Simulation summary

* AlTe in R-3m: r2SCAN+rVV10 3p-projected electron count per Al site in the occupied bands 1.9, 5s-projected electron count per Te site in the occupied bands 1.7, occupied Te 5s band center relative to the valence band maximum -11.63 eV, 5p-projected electron count per Te site in the occupied bands 4.3, occupied Te 5p band center relative to the valence band maximum -3.14 eV
* Cs$_{2}$LiGa$_{3}$F$_{12}$ in R$\bar{3}$m, no. 166: r²SCAN conduction-band effective mass 0.56 m_e
* YbPdF$_{4}$ in I4/mcm, no. 140: r²SCAN magnetic moment 0.00 Bohr magnetons per atom
* Ba$_{2}$Sc$_{2}$Ge$_{2}$O in I4/mmm, no. 139: r2SCAN+rVV10 reflectance dip wavelength 600 nm, reflectance at the dip minimum 35 %
* BaYAgF$_{6}$ in P$\bar{3}$1c, no. 163: r2SCAN+SOC valence-band spin splitting 0.00 meV, linear spin-splitting coefficient for holes 0.00 eV Å, conduction band spin-splitting energy 0.00 meV, spin-splitting coefficient α for conduction electrons 0.00 eV Å
* YIn$_{4}$I$_{7}$ in C2/m, no. 12: r2SCAN+rVV10 mean Bader charge on yttrium atoms 1.95 e, mean Bader charge on indium atoms 0.65 e, mean Bader charge on iodine atoms -0.65 e
* MnO$_{2}$ in R$\bar{3}$m, no. 166: r2SCAN+U+rVV10 computed electronic band gap 2.13 eV; vs observed: MnO2 (β): band gap = 0.26 eV (thermal gap from intrinsic conduction, intrinsic conductivity vs temperature)
* BaAg$_{3}$F$_{12}$ in R$\bar{3}$c, no. 167: r²SCAN Ag–F nearest-neighbor distance 1.90 Å, Ba–F nearest-neighbor distance 2.76 Å
* AgZnGa$_{4}$ in P2/c, no. 13: r²SCAN reflectivity (450 nm) 81 %, reflectivity (550 nm) 80 %, reflectivity (633 nm) 79 %, reflectivity (650 nm) 79 %
* CsAu2PS4 in I222: HSE06 computed lowest direct bandgap 2.77 eV, computed SOC-corrected band gap 2.54 eV, computed lowest direct bandgap including spin-orbit interaction 2.62 eV
* C$_{8}$H$_{6}$FNO in P2$_{1}$, no. 4: r2SCAN+rVV10 effective electron mass at 7° to the a direction 3.0 m_e, electron effective mass along b 4.3 m_e, electron mass 7° off the ab-plane normal 28 m_e
* La2PdAu3 in Pmm2: r²SCAN 5d-projected electron count per La site in the occupied bands 2.1, centre of gravity of the occupied La 5d states with respect to the Fermi energy -2.75 eV, 4f-projected electron count per La site in the occupied bands 0.2, centre of gravity of the occupied La 4f states with respect to the Fermi energy -2.42 eV, 4d-projected electron count per Pd site in the occupied bands 9.3, centre of gravity of the occupied Pd 4d states with respect to the Fermi energy -2.78 eV
* Sc2MgIn3 in Cmmm: r²SCAN mean Bader charge on scandium atoms 1.31 e, mean Bader charge on magnesium atoms 1.36 e, mean Bader charge on indium atoms -1.32 e
* Cr$_{4}$RuIr$_{3}$ in I4/mmm, no. 139: r2SCAN+SOC anisotropy constant K -14.3 MJ/m³, magnetocrystalline energy -2.4 meV per magnetic atom
* FrLiF2 in C2/c: r²SCAN electron effective mass along b 0.41 m_e, electron m* at 11° relative to [101] 0.42 m_e, electron m* at 6° relative to [10$\bar{1}$] 0.43 m_e
* Rb$_{3}$Ca$_{2}$CuCl$_{9}$ in C2/m, no. 12: r2SCAN+rVV10 shifted to the HSE06 gap computed absorption onset relative to the band gap 0.98 eV, photon energy at which the direct absorption coefficient reaches 10 μm⁻¹ 3.89 eV, optical absorption coefficient for vertical transitions at a wavelength of 589 nm 0.00 per μm, maximum theoretical PV efficiency for a 0.5-micrometer-thick absorber (direct absorption only) 1.7 %
* SrAg$_{2}$PbCl$_{6}$ in R$\bar{3}$, no. 148: r2SCAN+rVV10 V/N 28.4 Å^3/atom
* ScHf2Rh3 in P4/mmm: r²SCAN V/N 17.1 Å^3/atom
* CsTiGeI6 in C2: r2SCAN+U+rVV10 convex hull distance ΔE$_{hull}$ 62 meV atom⁻¹, density 4.09 g/cm^3, SOC-corrected formation energy -0.862 eV atom⁻¹
* LaMg$_{6}$Ag$_{2}$ in P4/mmm, no. 123: r²SCAN C$_{abs}$/V of a small sphere in water (400–700 nm) 12 μm²/μm³, C$_{abs}$/V of a small sphere in water (700–1350 nm) 3.3 μm²/μm³
* Ti$_{5}$Fe$_{4}$Cu in P4/mmm, no. 123: r²SCAN site-projected magnetic moment of Cu -0.06 μB
* BaLa2In2 in P4/mbm: r²SCAN magnetisation μ$_{0M}$ 0.024 T, spin polarization at the Fermi level 16 %
* Ca$_{5}$MnSe$_{6}$ in C2/m, no. 12: r2SCAN+rVV10 Mn–Se nearest-neighbor distance 2.81 Å, Ca–Se nearest-neighbor distance 2.91 Å
* Na4PaNp3N8 in R-3m, 237Np Mössbauer spectrum: r²SCAN Np Mössbauer isomer shift with respect to NpAl$_{2}$ -27 mm/s
* Ca2IrAuC in P4/mmm: r²SCAN mean Bader charge on calcium atoms 1.45 e, mean Bader charge on iridium atoms -0.51 e, mean Bader charge on gold atoms -1.10 e, mean Bader charge on carbon atoms -1.28 e
* Cs$_{2}$KTlF$_{6}$ in C2/m, no. 12: r²SCAN hole effective mass at 11 degrees from the crystallographic c direction 4.1 m_e, hole effective mass along the b axis 4.2 m_e, effective mass of holes at 11° to the bc-plane normal 4.3 m_e
* V$_{8}$Ga in Fmmm, no. 69: r²SCAN N_3d(E$_{F}$) of V in states/(eV·V atom) 0.99, N_4s(E$_{F}$) of Ga in states/(eV·Ga atom) 0.038, N_4p(E$_{F}$) of Ga in states/(eV·Ga atom) 0.20
* monoclinic Li₃Pa₂Se₆U in C2/m: r²SCAN mean Bader charge on lithium atoms 0.91 e, mean Bader charge on protactinium atoms 1.73 e, mean Bader charge on uranium atoms 1.80 e, mean Bader charge on selenium atoms -1.33 e
* Tl$_{2}$Sc$_{2}$TeS$_{6}$ in C2/m, no. 12: r2SCAN+rVV10 shifted to the HSE06 gap computed absorption onset relative to the band gap 0.36 eV, photon energy at which the direct absorption coefficient reaches 10 μm⁻¹ 2.33 eV, optical absorption coefficient for vertical transitions at a wavelength of 589 nm 0.00 per μm, maximum theoretical PV efficiency for a 0.5-micrometer-thick absorber (direct absorption only) 14.2 %
* BSe2 in P21/c: r2SCAN+rVV10 shifted to the HSE06 gap computed absorption onset relative to the band gap 0.43 eV, photon energy at which the direct absorption coefficient reaches 10 μm⁻¹ 3.22 eV, optical absorption coefficient for vertical transitions at a wavelength of 589 nm 0.00 per μm, maximum theoretical PV efficiency for a 0.5-micrometer-thick absorber (direct absorption only) 5.5 %
* Re$_{2}$SCl$_{8}$ in C2/m, no. 12: r2SCAN+rVV10 convex hull distance ΔE$_{hull}$ 82 meV atom⁻¹, cohesive energy of the solid 3.43 eV atom⁻¹, density 3.87 g/cm^3, SOC-corrected formation energy -0.739 eV atom⁻¹
* Ca$_{4}$Pt in Cmce, no. 64: r2SCAN+rVV10 (remark: metallic, and in good metals electrons carry most of the heat) Pugh ratio (K/G) 2.04, P-wave velocity V$_{P}$ 3.41 km s⁻¹, shear wave velocity 1.85 km s⁻¹, Debye-averaged speed of sound 2.07 km s⁻¹, Debye temperature 186 K, minimum phonon thermal conductivity 0.36 W m⁻¹ K⁻¹